Calculations on RbGaTe2 in I4/mcm with r2SCAN+rVV10 yield an electron density-of-states effective mass of 0.31 m0, an effective density of states in the conduction band at 300 K of 4.3e+18 cm⁻³, a ΔE to next CB of 2.03 eV, a mh* of 0.74 m0, a mh* (DOS) of 2.6 m0 and a NV (300 K) of 1.1e+20 cm⁻³.
Calculations on Y5Pd4Ag in P4/mmm with r²SCAN yield an atomic volume of 21.9 Å3/atom.